DFT results

When BeCdGe2P4 in I-4 is calculated with r2SCAN + spin-orbit coupling, the 600 K intrinsic carrier concentration is 3e+14 per cm³ and the 900 K intrinsic carrier concentration is 4.1e+16 per cm³. When AgBiSnS4 in Imma is calculated with r2SCAN+rVV10 and r2SCAN, the frequency of the most intense IR-active phonon is 195 cm-1, the IR intensity of the most intense mode is 806 km/mol, the total intensity of the IR-active modes is 3242 km/mol and the maximum polar-mode LO frequency ωLO is 317 cm-1. When cristobalite-like BPO4 is calculated with r²SCAN, the C16 is 0.1 GPa. We ran r²SCAN on Nd5Sb3 in P6_3/mcm and found that its resistivity ρa at T = 300 K is 120 μΩ·cm and its ρ (I ∥ c) at 300 K is 40 μΩ·cm.